When a zirconium dopant on a vanadium site in C2 Mo1 Ta2 V1 (P3m1) (1 of 4 replaced) is calculated with N12, the substitution energy E_sub is 0.10 eV.
When the (110) surface of Ag9Cu (P4/m) (9.0 Å film) is calculated with BEEF-vdW (remark: doubtful: the cell, or its vacuum, may be too small for this result), the work function Φ is 4.43 eV.